r2SCAN+rVV10 gives AgGeAsSe (R3m) a modulus of rigidity of 20 GPa and an elastic modulus of 54 GPa.